{"compound": "orthorhombic silver selenide", "method": "r2SCAN + spin-orbit coupling", "remark": "The undoped crystal's own electrons and holes change the coefficient by 10 μV/K or more up to 10²⁰ per cm³ at 300 K, up to 10²⁰ at 600 K and up to 10²¹ at 900 K, and the second set's often at heavier doping and lower temperature too. Those values, of which some even have their sign reversed, hang on the overlap, and on giving electrons and holes the same relaxation time. r2SCAN can close a real gap. HSE06 gives these bands no gap", "Seebeck coefficient S (undoped, DOS scattering, 300 K) [μV K⁻¹]": -110, "Seebeck coefficient S (undoped, DOS scattering, 600 K) [μV K⁻¹]": -87, "Seebeck coefficient S (undoped, DOS scattering, 900 K) [μV K⁻¹]": -73}
{"compound": "LiCaP3O9", "space_group": "P-1", "method": "r2SCAN meta-GGA", "electron polaron coupling constant α": 2.58, "electron polaron binding energy [meV]": 190, "electron-polaron mass m_pol [mₑ]": 0.92, "Fröhlich electron-phonon coupling parameter for holes": 9.95, "effective longitudinal optical phonon frequency [meV]": 71}
{"compound": "ZrF4", "space_group": "P42/m", "method": "r2SCAN meta-GGA", "Zr RMS displacement per axis at 0 K [angstrom]": 0.032, "F RMS displacement per axis at 0 K [angstrom]": 0.060}
{"compound": "rhombohedral gallium telluride", "space_group": "R3m", "method": "r2SCAN+rVV10", "phonon free energy at 50 K [meV atom⁻¹]": 24, "phonon free energy at 100 K [meV atom⁻¹]": 18, "phonon free energy at 200 K [meV atom⁻¹]": -7, "phonon free energy at 298 K [meV atom⁻¹]": -44, "phonon free energy at 600 K [meV atom⁻¹]": -199, "phonon free energy at 1000 K [meV atom⁻¹]": -465}
{"compound": "tetragonal Tl2HgSnSe4", "space_group": "I-42m", "method": "r2SCAN + spin-orbit coupling", "remark": "The undoped crystal's own electrons and holes change the coefficient by 10 μV/K or more up to 10¹⁹ per cm³ at 900 K, and the second set's often at heavier doping and lower temperature too. Those values hang on the gap, and on giving electrons and holes the same relaxation time. r2SCAN usually makes a gap too narrow. HSE06 gives these bands a gap of 0.91 eV", "thermoelectric power of the undoped crystal at 600 K [μV K⁻¹]": -139, "thermoelectric power of the undoped crystal at 900 K [μV K⁻¹]": -138}
{"compound": "cubic Ba2GaTaO6", "space_group": "Fm-3m", "method": "r2SCAN meta-GGA", "electron polaron coupling constant α": 3.44, "electron polaron binding energy [meV]": 262, "electron-polaron mass m_pol [mₑ]": 3.7, "Fröhlich electron-phonon coupling parameter for holes": 3.58, "polaron binding energy for holes [meV]": 274, "effective mass of the hole polaron [mₑ]": 4.5}
{"compound": "orthoferrite TbFeO3", "system": "at T = 300 K", "method": "r2SCAN+U", "κ_lat (a axis) [W/mK]": 5.6, "b-axis lattice thermal conductivity [W/mK]": 5.6, "c-axis phonon thermal conductivity kph [W/mK]": 6.0}
{"compound": "AgNiAuF6", "space_group": "P-31c", "method": "r2SCAN+U", "Ag RMS displacement per axis at 298 K [angstrom]": 0.116, "Ni RMS displacement per axis at 298 K [angstrom]": 0.113, "Au RMS displacement per axis at 298 K [angstrom]": 0.111, "F RMS displacement per axis at 298 K [angstrom]": 0.144}